Calculated properties

the reaction CH3CH2I* → CH2CH2I* + H* on Ru(0001) precovered with 2.0 CH2CHCHCH2 per nm², 1.02 nm² cell
functional: r²SCAN+rVV10//rev-vdW-DF2
remark: not checked against measurements; an adsorbed state may be short-lived
reaction energy relative to isolated adsorbed species, without coadsorbate interactions: 0.14 eV

reaction Ta((CH3)3CN)(HN(CH3)2)(N(CH3)2)2N* → Ta((CH3)3CN)(N(CH3)2)2N* + HN(CH3)2* on N-terminated ε-TaN(10-11)
functional: optB88-vdW//rev-vdW-DF2
remark: this method puts whole depositions too far uphill
reaction energy relative to isolated adsorbed species, without coadsorbate interactions: -1.56 eV

reaction Ni(CH3CH(CH2)CH3)Cl* + H* → NiCl* + CH3CH(CH3)CH3* on Al-terminated Ni2Al3(10-11)
functional: optB88-vdW//rev-vdW-DF2
remark: this method puts whole depositions too far uphill
reaction energy relative to isolated adsorbed species, without coadsorbate interactions: 0.06 eV

cyclo[CH(CH3)CH2N(CH3)2SiO]* → SiN(CH2CH(CH3)(O))(CH3)2* on Ni(111)
functional: RPBE//rev-vdW-DF2
remark: not checked against measurements
reaction energy relative to isolated adsorbed species, without coadsorbate interactions: 1.50 eV

CH3OH(a) → CH2OH(a) + H(a) on the Mo(321) surface with a preadsorbed fluorine density of 10.8 atoms/nm², supercell area of 1.11 nm²
functional: r²SCAN+rVV10//rev-vdW-DF2
remark: not checked against measurements
reaction energy relative to isolated adsorbed species, without coadsorbate interactions: 0.59 eV

reaction Zr(cyclo[C(CH2)CHCHCHCH])(MeCp)* → Zr(MeCp)* + cyclo[C(CH2)CHCHCHCH]* on Si-terminated ZrSi2(021) (axes c < a < b)
functional: RPBE//rev-vdW-DF2
remark: this method puts whole depositions too far uphill
reaction energy relative to isolated adsorbed species, without coadsorbate interactions: -0.47 eV

decomposition of NH3* to NH2* + H* over Al/Co-terminated CoAl(110) in the presence of coadsorbed Al(CH3) (6.6 nm⁻²), supercell area of 0.91 nm²
functional: r²SCAN+rVV10//rev-vdW-DF2
remark: not checked against measurements; the layer rearranges into a higher form than its reference, and a lower one may exist; the slab's lower magnetic state isn't used
reaction energy relative to isolated adsorbed species, without coadsorbate interactions: -0.30 eV

Cl atom transfer from adsorbed Al(CH2CHCH2)Cl to the Al-terminated NiAl(100) surface, leaving Al(CH2CHCH2)*
functional: r²SCAN+rVV10//rev-vdW-DF2
remark: this method puts whole depositions too far uphill
reaction energy relative to isolated adsorbed species, without coadsorbate interactions: -0.24 eV

surface step SiH3CH3(ads) → CH3(ads) + SiH3(ads) on Co/Si-terminated CoSi(100) with a preadsorbed Cl coverage of 8.5 nm⁻², supercell area of 1.17 nm²
functional: optB88-vdW//rev-vdW-DF2
remark: not checked against measurements; the surface itself rearranges
reaction energy relative to isolated adsorbed species, without coadsorbate interactions: 1.55 eV

(101) surface of α-cristobalite SiO2 with 4.9 Q³ silanols per nm², reaction O-Y(C5H5)2* + H2O → O-Y(C5H5)(OH)* + CpH (co-reactant's ligand exchange; following O-H* + YCp3 → O-Y(C5H5)2* + CpH; the grafted Y is bonded to one O and one OH of the surface), cell area 1.63 nm²
functional: HSE06-D3(BJ)//r²SCAN+rVV10 with a ωB97M-V cluster correction
remark: not checked against measurements
reaction energy with reactants and products at infinite separation: 0.84 eV
reaction energy ΔEr before product desorption, referenced to the separated reactants: -0.23 eV
energy change on desorption of the product molecule (adsorbed → gas): 1.07 eV

a-Al3O3N, reaction Al-N + HCl → Al-Cl + H-N of one molecule with one Al-N bond, at a 1.89 Å scissile bond chosen as representative, where the attacked aluminum has 2 O and 2 N ligands and the leaving nitrogen binds 4 Al, its other bonds at 95°, 105° and 127° to this one
functional: rev-vdW-DF2 on r²SCAN+rVV10 geometries
remark: the same calculation in r2SCAN+rVV10 missed its lab check on reaction energies; a learned potential made the glass; other bonds change too; the search is unsure in glasses with a metal; the molecule falls apart with no barrier
net reaction energy E_rxn (reference: molecule in vacuum and empty glass matrix, negative values favorable): 2.13 eV

BH3(ads) → BH2(ads) + H(ads) on the Rh(100) surface
functional: r²SCAN+rVV10//rev-vdW-DF2
remark: not checked against measurements
reaction energy relative to isolated adsorbed species, without coadsorbate interactions: -0.56 eV